At the r2SCAN level, Mn solute at the Σ7(321)[1̄11] STGB of fcc Rh (solute on the Rh site 3.4 Å away from the interface plane, boundary area of 0.81 nm² per solute atom) (remark: this method missed its lab check) shows a segregation energy from a substitutional site in bulk Rh (negative if bound) of -0.07 eV.